Relaxed structures from a DFT study of these cases:
- a Ga dangling bond (backed by three N) with added S near the interface of SiO2 on the polar faces of GaN
- a Ga dangling bond (backed by three N) near the interface of SiO2 on the polar faces of GaN

They can include metastable forms and reference structures, such as a clean host or a free molecule. Learned potentials proposed many of the starting structures, and made any amorphous part.

A periodic cell (Ga79H5N75O73SSi33, charge -1), relaxed in r2SCAN:
266
Lattice="11.4786 0 0 -0.4415 11.4701 0 0.483 -0.349 25.1699" pbc="T T T"
N 2.24 8.873 0.416
N 8.412 7.235 0.48
N 4.535 11.129 0.58
N 9.315 4.209 0.68
N 6.193 4.907 0.728
N 3.167 5.759 0.693
N 0.058 6.503 0.692
N 5.362 8.027 0.66
N 1.817 0.476 0.834
N 0.948 3.494 0.831
N 10.647 9.586 0.802
N 7.658 10.365 0.793
N 10.248 1.217 0.888
N 7.127 1.947 0.879
N 4.045 2.755 0.958
Ga 1.819 7.08 1.249
Ga 10.193 7.758 1.238
Ga 4.016 9.362 1.2
Ga 3.655 0.908 1.324
Ga 11.057 4.761 1.347
Ga 7.953 5.465 1.254
Ga 7.141 8.566 1.305
Ga 0.962 10.108 1.312
Ga 6.699 0.13 1.362
Ga 8.905 2.458 1.42
Ga 2.697 4.026 1.431
Ga 4.937 6.225 1.362
Ga 0.498 1.73 1.486
Ga 5.816 3.213 1.521
Ga 9.384 10.911 1.464
N 7.974 5.52 3.24
N 1.822 7.059 3.225
N 10.169 7.792 3.218
N 4.016 9.333 3.196
N 6.672 0.142 3.317
N 3.605 0.915 3.302
N 11.066 4.741 3.299
N 4.908 6.274 3.299
N 7.108 8.555 3.252
N 0.945 10.087 3.262
N 0.506 1.702 3.398
N 8.865 2.463 3.365
N 5.788 3.219 3.43
N 2.69 4.001 3.359
N 9.33 10.867 3.383
Ga 1.84 0.401 3.94
Ga 9.29 4.265 3.95
Ga 0.04 6.541 3.887
Ga 8.421 7.283 3.926
Ga 5.335 8.064 3.919
Ga 2.272 8.825 3.913
Ga 10.655 9.56 3.919
Ga 4.462 11.1 3.942
Ga 10.204 1.195 3.993
Ga 7.105 1.92 4
Ga 4.005 2.7 4.002
Ga 0.923 3.498 3.99
Ga 6.232 5.022 3.993
Ga 3.14 5.791 3.953
Ga 7.546 10.332 3.954
N 0.031 6.533 5.847
N 1.814 0.403 5.88
N 10.189 1.189 5.926
N 7.073 1.933 5.93
N 0.916 3.48 5.916
N 9.271 4.268 5.893
N 6.202 5.026 5.941
N 3.142 5.777 5.897
N 8.399 7.296 5.88
N 5.332 8.054 5.886
N 2.262 8.823 5.863
N 10.643 9.573 5.859
N 7.521 10.332 5.899
N 4.448 11.106 5.897
N 3.989 2.709 5.951
Ga 0.501 1.68 6.534
Ga 8.839 2.472 6.518
Ga 11.053 4.743 6.517
Ga 1.802 7.037 6.507
Ga 10.169 7.8 6.508
Ga 0.926 10.094 6.51
Ga 9.301 10.845 6.494
Ga 6.651 0.146 6.565
Ga 3.562 0.907 6.563
Ga 5.765 3.235 6.577
Ga 2.667 4.011 6.574
Ga 7.958 5.533 6.599
Ga 4.882 6.293 6.621
Ga 7.082 8.558 6.586
Ga 4.023 9.324 6.555
N 8.808 2.473 8.434
N 11.039 4.705 8.445
N 1.793 7.024 8.433
N 10.144 7.804 8.442
N 0.916 10.097 8.446
N 9.29 10.847 8.417
N 6.644 0.156 8.513
N 3.547 0.912 8.516
N 0.501 1.659 8.475
N 5.748 3.251 8.525
N 2.637 4.024 8.517
N 4.022 9.326 8.501
N 7.932 5.536 8.556
N 4.863 6.294 8.604
N 7.066 8.561 8.553
Ga 10.154 1.192 8.974
Ga 0.008 6.514 9.012
Ga 7.069 1.957 9.147
Ga 3.96 2.737 9.103
Ga 9.269 4.231 9.12
Ga 2.227 8.805 9.073
Ga 10.627 9.587 9.075
Ga 7.552 10.356 9.149
Ga 1.789 0.368 9.184
Ga 0.883 3.443 9.157
Ga 8.412 7.311 9.225
Ga 4.44 11.109 9.152
Ga 6.177 5.011 9.282
Ga 3.078 5.79 9.251
Ga 5.31 8.077 9.294
N 10.119 1.222 10.848
N -0.026 6.477 10.883
N 3.908 2.763 11.007
N 9.251 4.206 11.037
N 2.232 8.777 10.951
N 10.642 9.616 10.992
N 7.046 1.964 11.092
N 0.838 3.371 11.124
N 7.602 10.389 11.092
N 4.431 11.134 11.119
N 1.812 0.336 11.228
N 3.032 5.8 11.243
N 8.422 7.32 11.207
N 6.152 4.994 11.298
N 5.298 8.122 11.316
Ga 3.598 0.992 11.609
Ga 11.022 4.737 11.609
Ga 9.417 10.941 11.551
Ga 6.671 0.172 11.718
Ga 0.351 1.539 11.653
Ga 8.838 2.434 11.673
Ga 1.613 7.091 11.705
Ga 10.268 7.815 11.686
Ga 5.659 3.14 11.783
Ga 2.579 3.966 11.849
Ga 7.996 5.488 11.815
Ga 3.848 9.395 11.781
Ga 7.137 8.645 11.895
Ga 0.954 9.924 11.901
Ga 4.816 6.303 11.982
O 11.037 0.35 13.095
O 5.042 2.167 13.292
O 2.672 9.858 13.292
O 9.076 2.068 13.446
H 2.559 3.797 13.368
O 11.16 5.188 13.358
S 0.304 8.178 13.396
O 6.69 -0.104 13.483
O 8.482 5.316 13.541
O 7.401 8.974 13.678
O 4.882 6.3 13.814
Si 9.951 0.953 14.21
Si 9.886 5.324 14.322
Si 7.17 10.411 14.389
O 8.626 11.134 14.664
Si 5.147 2.499 14.881
Si 2.806 9.545 14.913
O 6.277 3.679 14.991
O 3.446 8.084 15.077
Si 4.107 6.612 15.19
O 9.908 6.674 15.269
O 3.779 10.752 15.289
O 3.671 2.966 15.373
O 10.007 4.109 15.374
O 2.897 5.518 15.366
O 10.767 1.597 15.455
O 1.079 3.505 15.777
O 6.352 10.34 15.798
O 5.649 1.316 15.872
Si 2.604 4.032 15.955
O 1.552 9.621 15.959
Si 11.018 3.085 16.072
O 7.645 5.729 16.133
Si 5.032 11.202 16.168
Si 7.025 4.221 16.313
Si 8.82 6.839 16.441
O 5.019 6.658 16.563
O 8.444 8.425 16.637
O 8.056 3.125 16.905
O 10.638 9.919 16.888
Si 0.697 9.617 17.335
O 2.832 4.112 17.534
O 5.868 4.368 17.454
Si 9.177 9.585 17.52
O 10.571 3.097 17.65
O 4.604 10.867 17.681
O 8.24 10.891 17.811
Si 5.506 5.878 17.919
O 9.387 6.415 17.907
Si 9.031 3.087 18.206
O 0.768 8.209 18.186
O 1.227 10.799 18.348
O 6.84 6.403 18.727
Si 2.942 4.896 18.916
O 8.798 1.738 19.05
O 4.274 5.827 18.963
O 9.529 9.067 19.025
O 1.655 5.849 19.127
Si 8.378 5.937 19.087
Si 5.123 -0.15 19.22
Si 8.219 0.243 19.16
O 8.61 4.329 19.179
O 6.649 0.294 19.442
O 4.216 1.181 19.42
Si 1.16 7.335 19.514
Si 1.4 -0.123 19.863
O 3.059 3.703 19.98
O 1.762 1.44 20.09
O 4.228 10.027 20.114
O 2.399 8.091 20.224
O 10.898 11.063 20.227
Si 3.228 2.137 20.29
Si 9.678 10.019 20.337
O 8.791 6.625 20.485
O 8.375 10.948 20.464
O 11.41 7.092 20.578
Si 2.987 9.407 20.957
O 1.84 10.546 20.955
Si 9.983 7.338 21.31
O 9.834 8.938 21.508
O 3.88 2.224 21.761
O 5.31 0.064 22.336
O 3.24 8.971 22.508
Si 4.791 1.487 22.846
O 9.755 6.758 22.848
O 5.739 8.966 23.379
O 4.885 4.476 23.489
O 11.049 4.557 23.532
O 2.292 5.069 23.53
O 1.09 7.654 23.472
O 6.01 2.245 23.606
O 9.715 2.239 23.597
O 8.328 4.433 23.597
O 6.981 6.59 23.617
O 1.079 1.219 23.712
O 8.346 8.658 23.732
O 7.745 -0.232 23.766
O 4.268 6.914 23.768
Si 2.233 8.725 23.774
O 1.559 10.216 23.838
Ga 5.562 10.698 23.769
O 9.876 10.688 23.799
Ga 0.717 5.905 23.909
Si 8.543 7.075 23.895
O 3.664 1.009 23.981
Si 9.746 3.777 24.028
Ga 6.57 4.023 23.959
Ga 10.811 0.924 24.09
Si 3.742 5.397 24.067
Si 5.724 7.563 24.058
Si 2.25 0.286 24.248
Si 8.409 10.186 24.193
H 7.572 1.574 25.023
H 1.443 3.094 24.977
H 11.08 9.358 24.955
H 4.615 2.447 25.116

A periodic cell (Ga79H5N75O73SSi33, charge +1), relaxed in r2SCAN:
266
Lattice="11.4786 0 0 -0.4415 11.4701 0 0.483 -0.349 25.1699" pbc="T T T"
N 2.315 8.899 0.434
N 8.471 7.258 0.521
N 4.612 11.168 0.601
N 9.395 4.236 0.704
N 6.263 4.936 0.742
N 3.237 5.788 0.721
N 0.129 6.532 0.722
N 5.426 8.067 0.689
N 1.909 0.516 0.847
N 10.728 9.619 0.826
N 7.74 10.406 0.84
N 10.332 1.24 0.905
N 7.213 1.98 0.891
N 1.028 3.526 0.851
N 4.13 2.78 0.964
Ga 4.088 9.403 1.21
Ga 3.741 0.94 1.342
Ga 8.028 5.485 1.265
Ga 1.893 7.116 1.259
Ga 10.269 7.791 1.251
Ga 7.212 8.604 1.326
Ga 1.048 10.145 1.315
Ga 6.777 0.168 1.375
Ga 8.994 2.484 1.429
Ga 2.781 4.052 1.437
Ga 11.136 4.792 1.362
Ga 5.014 6.257 1.369
Ga 0.582 1.76 1.492
Ga 5.9 3.244 1.52
Ga 9.471 10.943 1.49
N 1.919 7.108 3.246
N 10.272 7.838 3.246
N 4.115 9.377 3.22
N 6.776 0.182 3.342
N 3.705 0.954 3.329
N 11.167 4.784 3.326
N 8.079 5.556 3.259
N 5.009 6.317 3.316
N 7.21 8.597 3.281
N 1.046 10.132 3.282
N 0.607 1.741 3.416
N 8.974 2.498 3.385
N 5.896 3.254 3.438
N 2.791 4.041 3.374
N 9.439 10.907 3.417
Ga 1.938 0.443 3.949
Ga 3.239 5.838 3.942
Ga 0.143 6.586 3.893
Ga 8.527 7.321 3.931
Ga 5.437 8.11 3.92
Ga 2.373 8.874 3.921
Ga 10.764 9.604 3.938
Ga 4.57 11.14 3.949
Ga 10.311 1.234 4.011
Ga 7.216 1.961 4.004
Ga 4.113 2.744 3.992
Ga 1.024 3.536 3.991
Ga 9.393 4.3 3.958
Ga 6.339 5.061 3.981
Ga 7.657 10.375 3.964
N 1.93 0.453 5.912
N 7.209 1.98 5.947
N 4.119 2.765 5.949
N 1.032 3.529 5.933
N 9.393 4.306 5.916
N 6.335 5.071 5.939
N 3.258 5.84 5.898
N 0.158 6.591 5.874
N 8.533 7.339 5.9
N 5.458 8.111 5.904
N 2.384 8.886 5.893
N 10.776 9.628 5.899
N 7.663 10.383 5.925
N 4.578 11.152 5.922
N 10.317 1.234 5.963
Ga 3.692 0.966 6.53
Ga 0.621 1.736 6.548
Ga 8.972 2.513 6.541
Ga 2.795 4.068 6.534
Ga 11.171 4.801 6.505
Ga 1.93 7.102 6.51
Ga 10.297 7.856 6.517
Ga 1.055 10.147 6.537
Ga 9.437 10.895 6.528
Ga 6.79 0.194 6.559
Ga 5.901 3.283 6.555
Ga 8.087 5.577 6.597
Ga 5.013 6.336 6.577
Ga 7.221 8.608 6.57
Ga 4.147 9.373 6.561
N 11.166 4.787 8.448
N 6.806 0.205 8.52
N 3.697 0.987 8.491
N 0.644 1.738 8.53
N 8.965 2.508 8.48
N 5.904 3.298 8.513
N 2.782 4.099 8.481
N 1.944 7.114 8.466
N 10.296 7.877 8.474
N 7.238 8.614 8.549
N 1.073 10.167 8.522
N 9.455 10.9 8.482
N 8.082 5.58 8.577
N 5.018 6.335 8.562
N 4.166 9.378 8.551
Ga 10.302 1.237 9.042
Ga 4.107 2.812 9.05
Ga 0.155 6.582 8.997
Ga 7.21 2.005 9.147
Ga 1.034 3.563 9.101
Ga 9.414 4.272 9.134
Ga 2.378 8.875 9.12
Ga 10.781 9.642 9.126
Ga 4.59 11.203 9.102
Ga 1.972 0.465 9.152
Ga 6.316 5.056 9.248
Ga 3.245 5.852 9.193
Ga 8.568 7.357 9.215
Ga 5.501 8.09 9.212
Ga 7.703 10.404 9.167
N 4.052 2.863 10.937
N 0.165 6.566 10.879
N 10.322 1.254 10.961
N 7.181 2.007 11.109
N 0.998 3.552 11.091
N 9.409 4.235 11.073
N 2.411 8.902 11.12
N 10.847 9.646 11.098
N 7.766 10.426 11.114
N 4.571 11.233 11.066
N 3.221 5.883 11.173
N 8.605 7.36 11.221
N 5.518 8.111 11.246
N 2.007 0.496 11.315
N 6.279 5.045 11.279
Ga 0.575 1.748 11.46
Ga 4.2 9.436 11.483
Ga 11.149 4.857 11.614
Ga 6.832 0.21 11.728
Ga 3.833 1.142 11.732
Ga 8.974 2.46 11.74
Ga 5.789 3.198 11.721
Ga 1.837 7.11 11.673
Ga 10.437 7.845 11.67
Ga 9.544 10.959 11.7
Ga 2.768 4.07 11.789
Ga 8.111 5.524 11.773
Ga 1.089 10.15 11.806
Ga 7.313 8.678 11.901
Ga 4.96 6.339 11.991
O 4.908 2.039 13.173
O 10.711 -0.104 13.348
H 2.715 3.938 13.305
O 11.078 5.562 13.344
O 8.921 1.848 13.448
O 6.046 11.137 13.397
O 8.414 5.253 13.518
S 0.535 7.707 13.588
O 7.404 8.898 13.707
O 1.292 9.378 13.667
O 4.789 6.305 13.816
Si 9.708 0.739 14.333
Si 9.786 5.356 14.334
Si 6.926 10.268 14.438
Si 4.939 2.37 14.788
O 6.085 3.529 14.892
O 3.158 7.975 14.943
O 3.338 10.587 14.891
Si 2.328 9.337 15.034
O 8.209 11.137 14.953
O 9.988 4.014 15.176
Si 3.928 6.545 15.161
O 3.478 2.858 15.269
O 2.757 5.404 15.302
O 9.739 6.644 15.327
O 10.586 1.472 15.488
O 5.336 1.087 15.675
O 0.934 3.372 15.732
O 5.862 10.061 15.666
Si 2.445 3.927 15.922
Si 4.568 10.995 15.936
Si 10.864 2.975 16.033
O 7.42 5.679 16.017
Si 6.807 4.17 16.205
O 1.423 9.438 16.322
Si 8.572 6.776 16.437
O 4.766 6.641 16.572
O 8.179 8.349 16.617
O 7.881 3.115 16.775
O 10.413 9.794 16.859
O 5.629 4.311 17.314
O 4.027 10.752 17.435
O 2.663 4.013 17.494
Si 8.93 9.515 17.477
O 10.344 3.065 17.583
Si 0.386 9.525 17.551
O 7.97 10.799 17.685
Si 5.269 5.788 17.895
O 9.128 6.324 17.888
Si 8.793 3.013 18.123
O 0.452 8.12 18.357
O 0.832 10.759 18.512
O 6.61 6.284 18.703
O 8.477 1.642 18.898
Si 2.706 4.768 18.906
Si 4.728 -0.237 18.973
Si 7.881 0.147 18.999
O 4.06 5.672 18.955
O 9.299 9.061 18.995
O 6.286 0.143 19.079
O 8.365 4.218 19.132
O 1.421 5.729 19.098
Si 8.148 5.829 19.087
O 3.89 1.127 19.232
Si 0.964 7.198 19.595
O 2.737 3.565 19.958
O 3.863 10.016 19.971
Si 1.081 -0.238 20.069
O 2.272 7.893 20.24
Si 3.048 2.025 20.299
Si 9.339 9.99 20.335
O 7.992 10.878 20.34
O 1.603 1.261 20.377
O 10.551 11.061 20.404
O 8.608 6.499 20.477
O 11.235 7.001 20.674
Si 2.769 9.275 20.923
O 1.476 10.243 21.028
Si 9.772 7.268 21.305
O 9.491 8.857 21.457
O 3.956 2.174 21.626
O 5.348 0.052 22.321
O 3.22 8.909 22.443
Si 4.845 1.501 22.78
O 9.669 6.731 22.852
O 5.737 8.995 23.401
O 6.068 2.269 23.528
O 4.923 4.49 23.514
O 11.09 4.603 23.545
O 1.098 7.698 23.534
O 9.786 2.256 23.628
O 8.376 4.437 23.635
O 2.337 5.095 23.562
O 1.14 1.231 23.73
O 6.988 6.597 23.662
O 7.808 -0.212 23.796
O 4.297 6.943 23.803
Si 2.289 8.734 23.779
O 8.345 8.67 23.822
Ga 5.621 10.736 23.767
O 9.935 10.685 23.814
O 3.72 1.091 23.946
Ga 0.764 5.937 23.926
O 1.686 10.251 23.861
Si 9.806 3.798 24.046
Ga 6.615 4.032 23.952
Si 8.541 7.084 23.952
Ga 10.876 0.927 24.097
Si 3.789 5.42 24.092
Si 5.751 7.597 24.086
Si 8.467 10.206 24.235
Si 2.337 0.328 24.256
H 7.672 1.6 25.034
H 1.519 3.13 24.996
H 11.155 9.388 24.978
H 4.683 2.456 25.117

A periodic cell (Ga79H5N75O73SSi33, charge +2, net moment 1 μB), relaxed in r2SCAN:
266
Lattice="11.4786 0 0 -0.4415 11.4701 0 0.483 -0.349 25.1699" pbc="T T T"
N 2.291 8.87 0.442
N 8.45 7.227 0.519
N 4.585 11.134 0.601
N 9.37 4.209 0.709
N 3.21 5.759 0.725
N 0.106 6.505 0.724
N 5.401 8.034 0.691
N 6.238 4.907 0.751
N 10.701 9.587 0.831
N 7.714 10.372 0.844
N 1.88 0.485 0.851
N 10.305 1.212 0.911
N 7.185 1.95 0.896
N 0.999 3.497 0.855
N 4.097 2.751 0.969
Ga 4.062 9.371 1.21
Ga 3.712 0.909 1.335
Ga 8.002 5.457 1.265
Ga 1.868 7.086 1.262
Ga 10.243 7.76 1.251
Ga 7.187 8.571 1.322
Ga 1.02 10.115 1.315
Ga 6.749 0.136 1.369
Ga 8.965 2.456 1.428
Ga 2.751 4.024 1.439
Ga 11.111 4.765 1.361
Ga 4.985 6.227 1.37
Ga 0.555 1.731 1.492
Ga 5.869 3.211 1.52
Ga 9.445 10.913 1.488
N 4.077 9.345 3.223
N 6.738 0.15 3.34
N 3.67 0.921 3.329
N 11.135 4.754 3.33
N 8.046 5.525 3.267
N 4.97 6.284 3.32
N 1.883 7.073 3.258
N 10.239 7.804 3.254
N 7.175 8.563 3.284
N 1.011 10.097 3.288
N 0.574 1.71 3.421
N 8.938 2.468 3.39
N 5.856 3.22 3.44
N 2.755 4.009 3.381
N 9.406 10.873 3.42
Ga 1.904 0.408 3.945
Ga 3.201 5.802 3.947
Ga 0.108 6.552 3.899
Ga 8.494 7.291 3.929
Ga 5.397 8.077 3.911
Ga 2.337 8.84 3.923
Ga 10.73 9.569 3.937
Ga 4.531 11.107 3.945
Ga 10.277 1.202 4.003
Ga 7.177 1.928 3.995
Ga 4.073 2.708 3.991
Ga 0.988 3.505 3.992
Ga 9.363 4.269 3.953
Ga 6.3 5.026 3.97
Ga 7.62 10.346 3.95
N 1.889 0.414 5.911
N 7.16 1.946 5.943
N 0.987 3.495 5.94
N 9.363 4.276 5.921
N 6.287 5.033 5.933
N 3.211 5.799 5.913
N 0.114 6.554 5.898
N 8.493 7.31 5.913
N 5.405 8.077 5.901
N 2.337 8.847 5.906
N 10.735 9.589 5.91
N 7.616 10.357 5.917
N 4.531 11.116 5.927
N 10.275 1.199 5.96
N 4.069 2.724 5.956
Ga 3.644 0.925 6.54
Ga 0.583 1.697 6.538
Ga 8.925 2.48 6.515
Ga 5.849 3.245 6.545
Ga 2.746 4.023 6.542
Ga 11.137 4.763 6.521
Ga 1.888 7.065 6.517
Ga 10.259 7.823 6.523
Ga 7.165 8.585 6.54
Ga 1.015 10.116 6.54
Ga 9.392 10.861 6.506
Ga 6.739 0.161 6.551
Ga 8.038 5.535 6.566
Ga 4.969 6.3 6.565
Ga 4.097 9.341 6.561
N 6.749 0.172 8.523
N 3.64 0.938 8.509
N 0.599 1.688 8.51
N 8.907 2.485 8.455
N 5.843 3.258 8.51
N 2.722 4.042 8.501
N 11.137 4.748 8.498
N 1.895 7.068 8.489
N 10.25 7.841 8.525
N 7.162 8.6 8.52
N 1.027 10.134 8.535
N 9.403 10.866 8.467
N 8.021 5.533 8.552
N 4.972 6.297 8.558
N 4.103 9.343 8.563
Ga 10.256 1.218 8.993
Ga 0.126 6.543 9.011
Ga 7.159 1.974 9.127
Ga 4.054 2.758 9.056
Ga 0.988 3.47 9.139
Ga 9.358 4.239 9.098
Ga 8.457 7.319 9.123
Ga 2.319 8.835 9.135
Ga 10.742 9.644 9.107
Ga 7.653 10.379 9.145
Ga 4.536 11.163 9.115
Ga 1.911 0.434 9.205
Ga 6.258 5.009 9.229
Ga 3.205 5.792 9.18
Ga 5.437 8.059 9.197
N 10.228 1.243 10.879
N 4 2.804 10.95
N 0.106 6.56 10.973
N 7.132 1.983 11.092
N 9.36 4.228 11.059
N 8.462 7.328 11.129
N 2.338 8.822 11.137
N 7.726 10.401 11.102
N 4.522 11.177 11.108
N 0.926 3.437 11.167
N 3.191 5.799 11.154
N 5.457 8.078 11.237
N 10.798 9.627 11.155
N 1.942 0.443 11.297
N 6.239 4.995 11.282
Ga 10.248 7.844 11.353
Ga 11.113 4.779 11.521
Ga 4.116 9.377 11.489
Ga 9.502 10.98 11.649
Ga 6.785 0.187 11.707
Ga 3.76 1.087 11.738
Ga 0.435 1.592 11.681
Ga 8.918 2.435 11.687
Ga 5.734 3.148 11.73
Ga 8.053 5.502 11.718
Ga 1.852 7.037 11.687
Ga 2.718 3.994 11.801
Ga 7.232 8.67 11.879
Ga 1.074 10.107 11.932
Ga 4.926 6.298 11.964
O 10.974 0.309 13.158
O 4.902 2.047 13.193
H 2.668 3.937 13.327
O 6.648 -0.176 13.443
O 8.584 5.426 13.438
O 9.013 2.018 13.456
O 11.235 5.621 13.467
O 7.409 8.925 13.672
O 1.4 9.671 13.674
O 4.835 6.327 13.797
S 0.947 6.701 13.916
Si 9.861 0.901 14.26
Si 9.786 5.451 14.439
Si 7.083 10.344 14.401
O 8.511 11.105 14.723
Si 4.999 2.387 14.805
O 3.031 7.93 14.769
O 6.143 3.566 14.877
Si 2.366 9.431 14.942
O 3.584 10.501 14.922
Si 3.966 6.618 15.122
O 10.043 4.091 15.189
O 3.541 2.884 15.31
O 2.839 5.426 15.325
O 9.825 6.759 15.366
O 10.655 1.568 15.503
O 5.409 1.129 15.711
O 0.982 3.474 15.743
O 6.121 10.2 15.712
Si 2.52 3.949 15.963
O 7.523 5.749 15.952
Si 4.738 11.012 15.975
Si 10.924 3.059 16.076
Si 6.85 4.253 16.179
O 1.571 9.476 16.32
O 4.798 6.799 16.522
Si 8.62 6.881 16.466
O 8.259 8.452 16.631
O 7.917 3.214 16.788
O 10.535 9.83 16.848
O 5.648 4.46 17.243
O 2.705 4.064 17.527
Si 0.515 9.547 17.532
Si 9.057 9.602 17.49
O 4.19 10.754 17.466
O 10.378 3.173 17.603
O 8.135 10.919 17.679
Si 5.3 5.93 17.848
O 9.173 6.389 17.895
Si 8.82 3.11 18.146
O 0.535 8.126 18.321
O 0.943 10.767 18.518
O 6.655 6.408 18.638
O 8.533 1.739 18.915
Si 2.785 4.836 18.934
O 4.098 5.8 18.905
Si 4.851 -0.23 19.009
Si 7.996 0.22 19.011
O 9.402 9.131 19.003
O 6.407 0.167 19.104
O 8.369 4.313 19.143
Si 8.168 5.925 19.09
O 1.485 5.763 19.164
O 4.003 1.132 19.263
Si 1.004 7.246 19.609
O 2.925 3.629 19.966
O 3.988 10.009 19.994
Si 1.192 -0.167 20.052
O 1.662 1.365 20.277
Si 3.141 2.065 20.289
O 2.278 7.984 20.266
O 8.12 10.961 20.346
Si 9.449 10.049 20.354
O 10.674 11.098 20.421
O 8.606 6.603 20.474
O 11.247 7.043 20.653
Si 2.85 9.337 20.951
O 1.636 10.403 21.051
Si 9.799 7.32 21.316
O 9.557 8.914 21.479
O 3.971 2.174 21.663
O 5.351 0.034 22.326
O 3.241 8.928 22.477
Si 4.843 1.472 22.809
O 9.671 6.733 22.842
O 5.738 8.961 23.4
O 4.91 4.465 23.518
O 1.107 7.66 23.513
O 6.054 2.239 23.575
O 9.762 2.234 23.632
O 8.36 4.427 23.64
O 11.068 4.584 23.55
O 2.32 5.053 23.565
O 1.119 1.206 23.732
O 6.974 6.568 23.66
O 7.788 -0.239 23.806
O 4.276 6.914 23.803
O 8.334 8.643 23.818
Si 2.277 8.711 23.784
Ga 5.604 10.699 23.77
O 9.916 10.662 23.826
Ga 0.754 5.907 23.925
Si 8.528 7.056 23.945
O 1.636 10.212 23.876
O 3.704 1.037 23.953
Si 9.787 3.776 24.05
Ga 6.601 4.011 23.962
Ga 10.854 0.905 24.099
Si 3.771 5.39 24.092
Si 5.734 7.564 24.085
Si 8.448 10.177 24.238
Si 2.309 0.292 24.256
H 7.638 1.573 25.039
H 1.494 3.1 25
H 11.129 9.358 24.983
H 4.656 2.434 25.122
